rev-vdW-DF2//r2SCAN+rVV10 predicts that a neutral Pb atom on Si's site in H-covered Si(001)-2×1, strained by +1.5% in its plane (2.44 nm² cell) (remark: r2SCAN+rVV10 missed its lab check) has a segregation energy from the ninth atomic layer to the sixth atomic layer (negative if favourable) of -0.02 eV.